DFT results

beta-HGaO2 (space group Pmn21); PBEsol; G_Hill: 102.3 GPa; Hill-averaged Young's modulus: 253.3 GPa; Poisson's ratio from the Hill-averaged bulk and shear moduli: 0.238; longitudinal wave speed c_L in a polycrystal: 7.395 km s⁻¹; v_t (polycrystal): 4.335 km s⁻¹
cubic ordered Al0.75In0.25 (space group Pm-3m); PET-OMAD-S (machine-learned potential); G_Hill: 16.73 GPa; Hill-averaged Young's modulus: 46.23 GPa; highest phonon frequency at q = 0 for the cell used in the calculation: 228.0 cm⁻¹; enthalpy of mixing ΔH_mix with respect to pure Fm-3m aluminum and Fm-3m indium: 132.5 meV atom⁻¹; Poisson's ratio from the Hill-averaged bulk and shear moduli: 0.382; longitudinal wave speed c_L in a polycrystal: 4.479 km s⁻¹
orthorhombic TiMo3 intermetallic (space group Cmmm); PET-OMat-S (machine-learned potential); G_Hill: 73.05 GPa; Hill-averaged Young's modulus: 195.8 GPa; Poisson's ratio from the Hill-averaged bulk and shear moduli: 0.341; longitudinal wave speed c_L in a polycrystal: 5.866 km s⁻¹; v_t (polycrystal): 2.884 km s⁻¹; θ_D from elastic constants: 383.7 K
rhombohedral ZnBeSeTe (space group R3m), uniaxial strain ∥ [0001]: +2%; PBEsol; G_Hill: 34.31 GPa; Hill-averaged Young's modulus: 86.54 GPa; C11: 113.3 GPa; C12: 37.78 GPa; C13: 29.48 GPa
zinc blende CdSe; PBEsol; G_Hill: 15.61 GPa; Hill-averaged Young's modulus: 42.62 GPa; C11: 64.57 GPa; C12: 46.56 GPa; C44: 22.57 GPa; highest phonon frequency at q = 0 for the cell used in the calculation: 183.5 cm⁻¹ [lab value: CdSe (F-43m): Young's modulus 53 GPa (film, on GaSb (211)B substrate, nanoindentation); CdSe (P63mc): shear modulus 15.3 GPa]
trigonal AlBaSiH (space group P3m1); PBEsol; G_Hill: 41.38 GPa; Hill-averaged Young's modulus: 98.70 GPa; C11: 136.5 GPa; C12: 33.46 GPa; C13: 27.49 GPa; C33: 64.14 GPa
orthorhombic ordered Mo0.5W0.5Si2 (space group Cmmm); PBEsol; G_Hill: 195.6 GPa; Hill-averaged Young's modulus: 455.6 GPa; unscreened plasma energy averaged over polarisation directions: 2.604 eV; orientation-averaged ρλ product: 48.93 10⁻¹⁶ Ω m²; Poisson's ratio from the Hill-averaged bulk and shear moduli: 0.164; longitudinal wave speed c_L in a polycrystal: 7.730 km s⁻¹
trigonal ordered Ge0.25Si0.75 (space group P3m1), uniaxial strain ∥ [0001]: -0.5%; PBEsol; G_Hill: 59.03 GPa; Hill-averaged Young's modulus: 145.0 GPa; C11: 177.9 GPa; C12: 50.50 GPa; C13: 34.60 GPa
chalcopyrite GaCuSe2; PBEsol; G_Hill: 30.75 GPa; Hill-averaged Young's modulus: 80.55 GPa; C11: 96.36 GPa; C12: 57.89 GPa; C13: 57.84 GPa; C33: 95.63 GPa
trigonal InGaAlP3 (indium gallium aluminum phosphide) (space group P3m1); GFN1-xTB (tight binding); G_Hill: 33.78 GPa; Hill-averaged Young's modulus: 87.39 GPa; C11: 119.7 GPa; C12: 46.48 GPa; C13: 41.98 GPa; C33: 135.6 GPa
trigonal TiMo2 intermetallic (space group P-3m1); MACE-MPA-0 (machine-learned potential); G_Hill: 73.55 GPa; Hill-averaged Young's modulus: 197.6 GPa; C11: 304.1 GPa; C12: 154.3 GPa; C13: 173.8 GPa; C33: 280.1 GPa
cubic RbKTe (rubidium potassium telluride) (space group F-43m); PBEsol; G_Hill: 6.02 GPa; Hill-averaged Young's modulus: 15.71 GPa; highest phonon frequency at q = 0 for the cell used in the calculation: 95.94 cm⁻¹; mixing energy relative to K2Te and Rb2Te in the Fm-3m structure: 6.587 meV atom⁻¹; Poisson's ratio from the Hill-averaged bulk and shear moduli: 0.305; longitudinal wave speed c_L in a polycrystal: 2.697 km s⁻¹
NaLi2Rh3O6 (space group C2/m); PBEsol; G_Hill: 59.39 GPa; Hill-averaged Young's modulus: 154.5 GPa; highest phonon frequency at q = 0 for the cell used in the calculation: 571.6 cm⁻¹; mixing energy relative to NaRhO2 and LiRhO2 in the R-3m structure: 16.29 meV atom⁻¹; Poisson's ratio from the Hill-averaged bulk and shear moduli: 0.300; longitudinal wave speed c_L in a polycrystal: 5.791 km s⁻¹
WP (space group P-6m2); PET-OMAD-S (machine-learned potential); G_Hill: 124.5 GPa; Hill-averaged Young's modulus: 319.2 GPa; C11: 331.1 GPa; C12: 138.6 GPa; C13: 217.5 GPa; C33: 481.9 GPa
tetragonal MoBaO4, P = 6 GPa; PBEsol; G_Hill: 27.41 GPa; Hill-averaged Young's modulus: 74.57 GPa; C11: 129.2 GPa; C12: 94.51 GPa; C13: 67.58 GPa
tetragonal CaPbS2 (calcium lead sulfide) (space group P4/mmm); PBE; G_Hill: 32.31 GPa; Hill-averaged Young's modulus: 81.07 GPa; highest phonon frequency at q = 0 for the cell used in the calculation: 185.2 cm⁻¹; Poisson's ratio from the Hill-averaged bulk and shear moduli: 0.255; longitudinal wave speed c_L in a polycrystal: 4.383 km s⁻¹; v_t (polycrystal): 2.515 km s⁻¹